First-principles data

Formula & Space group & Case & Theory & Remark & Result \\
\hline
4H-carborundum & - & Mg-on-Si substitution complexed with a vanadium-on-Si substitution, 4H polytype, charge 0, spin 1/2, on the hexagonal site of Si and the quasi-cubic site of Si, about C1 symmetry, nucleus: Si with 4 C at 1.85 to 1.89 Å, 1.85 Å from the atom with the most spin, the higher in isotropic coupling's size of 2 such & DD-PBE0 on HSE06 geometries & - & Voronoi atomic spin population ρ 0.007 electrons \\
cubic diamond (carbon) & - & $\mathrm{Cd_{C}}$, charge -1, spin 1/2, about C3v symmetry, nucleus: C with 3 C at 1.49 Å and 1 Cd at 1.94 Å, with the most spin & r²SCAN on HSE06 geometries & - & Voronoi atomic spin population ρ 0.435 electrons \\
baddeleyite (zirconium(IV) oxide) & - & $\mathrm{Cl_{O}}$–$\mathrm{La_{Zr}}$, charge +1, spin 1/2, on the O site with 3 Zr at a mean 2.09 Å, about C1 symmetry, nucleus: Cl with 2 O at 2.35 to 2.68 Å, 3 Zr at 2.49 to 2.97 Å and 1 La at 2.84 Å, part of the defect, 2.35 Å from the atom with the most spin & hybrid DFT (HSE06) & this charge is never the stable one & Voronoi atomic spin population ρ 0.147 electrons; s-orbital spin population in the atom's PAW sphere 0.010 electrons; l = 1 component of the spin population in the atom's PAW sphere 0.113 electrons; d-orbital spin population in the atom's PAW sphere 0.005 electrons \\
hafnon (hafnium(IV) silicate) & - & $\mathrm{F_{O}}$–$\mathrm{H_{i}}$, charge -1, spin 1/2, about C1 symmetry, nucleus: O with 1 Si at 1.61 Å and 2 Hf at 2.20 Å, 2.2 Å from the atom with the most spin & r²SCAN on HSE06 geometries & this charge is never the stable one & Voronoi atomic spin population ρ 0.036 electrons \\
monoclinic HfO2 & P21/c & Sr on Hf's site, charge -1, spin 1/2, about C1 symmetry, nucleus: Hf with 7 O at 2.02 to 2.43 Å, 2.02 Å from the atom with the most spin & DD-PBE0 on HSE06 geometries & this charge is never the stable one & Voronoi atomic spin population ρ -0.015 electrons \\
gallium monophosphide (GaP) & - & $\mathrm{Pd_{Ga}}$, charge 0, spin 3/2, about Td symmetry, nucleus: P with 1 Pd at 2.36 Å and 3 Ga at 2.36 Å, 2.36 Å from the atom with the most spin, mean of 4 alike & hybrid DFT (HSE06) & the ground state is unsure & Voronoi atomic spin population ρ 0.319 electrons; s-orbital spin population in the atom's PAW sphere 0.015 electrons; l = 1 component of the spin population in the atom's PAW sphere 0.166 electrons; d-orbital spin population in the atom's PAW sphere 0.005 electrons \\
aluminium nitride (AlN) & - & vanadium-on-Al substitution, charge +1, spin 1/2, about Cs symmetry, nucleus: V with 4 N at 1.87 to 1.91 Å, part of the defect and with the most spin & DD-PBE0 on HSE06 geometries & sensitive to the k-mesh & Voronoi atomic spin population ρ 0.964 electrons \\
β-trisilicon tetranitride & - & $\mathrm{Ge_{Si}}$–$\mathrm{Hf_{Si}}$, charge -1, spin 1/2, about C1 symmetry, nucleus: Si with 4 N at 1.68 to 1.78 Å, 2.89 Å from the atom with the most spin, the lower in isotropic coupling's size of 2 such & hybrid DFT (HSE06) & this charge is never the stable one & Voronoi atomic spin population ρ 0.108 electrons; l = 1 component of the spin population in the atom's PAW sphere 0.015 electrons; d-orbital spin population in the atom's PAW sphere 0.020 electrons \\
indium monophosphide (InP) & - & $\mathrm{Na_{In}}$, charge -1, spin 1/2, about C3v symmetry, nucleus: P with 3 In at 2.50 to 2.51 Å and 1 Na at 2.66 Å, 4.55 Å from the atom with the most spin, mean of 3 alike & r²SCAN on HSE06 geometries & - & Voronoi atomic spin population ρ 0.023 electrons \\
elemental silicon (Si) & - & $\mathrm{S_{Si}}$–$\mathrm{Se_{Si}}$, charge +1, spin 1/2, about C3v symmetry, nucleus: Si with 4 Si at 2.35 to 2.37 Å, 3.79 Å from the atom with the most spin, mean of 6 alike & DD-PBE0 on HSE06 geometries & probably depends on the cell's size; sensitive to the k-mesh & Voronoi atomic spin population ρ 0.009 electrons \\
h-BN & P63/mmc & Si on B's site next to Si on B's site, at the measured lattice, charge +1, spin 1/2, about C1 symmetry, nucleus: Si with 3 N at 1.69 to 1.71 Å, part of the defect and with the most spin & PBEsol on HSE06 geometries & - & Voronoi atomic spin population ρ 0.563 electrons \\
gallium monoarsenide (GaAs) & - & $\mathrm{O_{As}}$–$\mathrm{Si_{As}}$, charge -1, spin 1/2, about C1 symmetry, nucleus: Ga with 3 As at 2.46 to 2.47 Å, with the most spin & r²SCAN on HSE06 geometries & this charge is never the stable one & Voronoi atomic spin population ρ 0.387 electrons \\
HfZrO4 & Pc & Ta on Hf's site next to Y on Hf's site, polar orthorhombic phase, Hf and Zr in alternate (001) planes, charge +1, spin 1/2, about C1 symmetry, nucleus: Hf with 7 O at 2.03 to 2.22 Å, 2.21 Å from the atom with the most spin & PBEsol on HSE06 geometries & a lower, rearranged state exists & Voronoi atomic spin population ρ -0.011 electrons \\
β-gallium sesquioxide & - & $\mathrm{Si_{Ga}}$–$\mathrm{Zn_{Ga}}$, charge +1, spin 1/2, on the Ga site with 4 O at a mean 1.84 Å and the Ga site with 4 O at a mean 1.84 Å, about C1 symmetry, nucleus: Ga with 4 O at 1.82 to 1.87 Å, 3.26 Å from the atom with the most spin & PBEsol on HSE06 geometries & - & Voronoi atomic spin population ρ -0.001 electrons \\
gallium mononitride (GaN) & - & $\mathrm{Mn_{Ga}}$–$\mathrm{F_{i}}$, charge +1, spin 1, about Cs symmetry, nucleus: Mn with 1 F at 1.85 Å and 4 N at 1.87 to 1.91 Å, part of the defect and with the most spin & r²SCAN on HSE06 geometries & may be spin-contaminated & Voronoi atomic spin population ρ 2.342 electrons \\
germanium (Ge) & - & $\mathrm{S_{Ge}}$–$\mathrm{Si_{Ge}}$, at the measured lattice, charge +1, spin 1/2, about Cs symmetry, nucleus: Ge with 4 Ge at 2.42 to 2.44 Å, 2.42 Å from the atom with the most spin & DD-PBE0 on HSE06 geometries & - & Voronoi atomic spin population ρ 0.038 electrons \\